DFT results

Formula; Space group; Theory; Permittivity at 633 nm (ε1); Permittivity at 633 nm (ε2)
orthorhombic ordered TiGe0.5Si0.5; Amm2; DFT (r2SCAN); 1.7; 19
hexagonal Nb4AlC3; P63/mmc; DFT (r2SCAN); 12; 36
rhombohedral Mg4Pd3Ag; R-3m; DFT (r2SCAN); -11; 3.8
trigonal YSc3Al8; P3m1; DFT (r2SCAN); 0.33; 29
tetragonal Sc4CoPt3; I4/mmm; DFT (r2SCAN); -5.8; 13
tetragonal ordered Sr1.5Ca0.5Mg; P4/mmm; DFT (r2SCAN); -4.4; 4.9
triclinic Ag6InGa2; P-1; DFT (r2SCAN); -17; 19
monoclinic Hf6As2S; C2/m; DFT (r2SCAN); 2.9; 20
Ti2NiGa3; Pmm2; DFT (r2SCAN); 3.5; 17
LaYBiO2; I4mm; DFT (r2SCAN); 1.9; 0.53
orthorhombic La2Ir2Sn; Immm; DFT (r2SCAN); 1.5; 15
tetragonal Hf2NbPd; P4/mmm; DFT (r2SCAN); -6.8; 22
tetragonal SrCu2Sb2; P4/nmm; DFT (r2SCAN); 9.9; 5.2
monoclinic Mg8Ir2Zn; C2/m; DFT (r2SCAN); -8.2; 25
orthorhombic CaIn2As; Amm2; r2SCAN+rVV10; 2.2; 16
SrRh3Si2; P6/mmm; DFT (r2SCAN); -3.9; 15